compound	space group	system	theory	shortest bond length of Ar at the dislocation core in the 0 charge state [Å]	q_Löwdin(Ar) at the dislocation core, defect charge q = 0 [e]	core-centre distance of the minimum-energy site, charge 0 [Å]	excess Voronoi volume of its most stable site in the clean dislocation core, for charge state 0 [%]
Si	Fd-3m	interstitial Ar at the 30° Shockley partial, Burgers vector 1/6⟨112⟩, line along ⟨110⟩, glide plane (111), core structure: glide set, with its core atoms paired along the line, one defect per 15.4 Å of line	r2SCAN	2.75	0.18	0.1	3.2